* SnPb₃S₂Se₂, 2D sheet: DFT (PBEsol) mixing enthalpy ΔH_mix with respect to Sn₂SSe and Pb₂SSe in the same 2D structure 3.696 meV per atom